DFT results

Ge(100)-(2×1) surface with two H per dimer (one on each atom) versus an amorphous SiO2 surface with 4.1 OH sites per nm², initial uptake of SnCl4 with no inhibitor, p_precursor = 10 Pa
functional: transition-state theory on rev-vdW-DF2//r2SCAN+rVV10 (no better than guessing on published processes)
remark: this method missed its lab check on sticking probabilities; first steps on ideal surfaces, not a film's selectivity; one patch of a glass that a learned potential made; the slab has a lower form; this approach missed its lab check on selectivity; uptake on H-terminated Ge is rough; uptake on SiO2 may be too low
log10 uptake selectivity (rate on H-terminated Ge over rate on SiO2) at 550 °C: -1.8